First-principles data

Calculations on the band of the antisymmetric deformation of CH3 bonded to C (mixed with the scissor of CH2 bonded to C and N; 3 modes per cell) at the reacting site after the step O-H* + (O)2Hf(NEtMe)2* → (O)3Hf(NEtMe)* + HNEtMe (earlier: Hf(NEtMe)4 binds at O-H and loses NEtMe as HNEtMe, then the grafted group loses NEtMe as HNEtMe to another O-H) on amorphous SiO2 surface model (OH coverage = 4.1 nm⁻²) (simulation cell of 1.5 nm²) with GGA-PBEsol (remark: not checked against measurements; one small patch, and a learned potential made the glass; the product may have lower forms; rough, from few k-points) yield a sum of the two in-plane components of the infrared intensity per cell of 11 km/mol.
Calculations on the band of the antisymmetric C-H stretch of CH3 bonded to N (the higher in wavenumber of 2 such; one mode per cell) at the reacting site before the step N-Hf(NH2)(NEtMe)2* + NH3 → N-Hf(NH2)2(NEtMe)* + HNEtMe (earlier: Hf(NEtMe)4 binds at N-H and loses NEtMe as HNEtMe, then NH3 replaces the grafted group's NEtMe with NH2, releasing HNEtMe) on β-Si3N4(0001) covered with NH2 (6.0 nm⁻²) and NH (6.0 nm⁻²) (simulation cell of 1.5 nm²) with GGA-PBEsol (remark: not checked against measurements) yield an infrared intensity per cell for polarization perpendicular to the surface of 0.1 km/mol.
With GGA-PBEsol, we obtain for the band of the O-H stretch of OH bonded to Ge (one mode per cell) at the reacting site after the step H2O(g) → OH* + H* (at neighbouring atoms of two dimers in one row (bare Ge and bare Ge)) on (2×1) reconstruction of clean Si(001) (simulation cell of 2.4 nm²) (remark: not checked against measurements; the product may have lower forms; rough, from few k-points) a sum of the two in-plane components of the infrared intensity per cell of 180 km/mol.